Computed values

Crystal  Space group  Case  Functional  Mean electron mass [m_e]
ordered Cd0.5Zn0.5Se  P-4m2, no. 115  -  revPBE  0.08
ordered Al0.5In0.25Ga0.25P0.5As0.5  P3m1, no. 156  m/n superlattice, m = 3, n = 3  DFT-PBE  0.11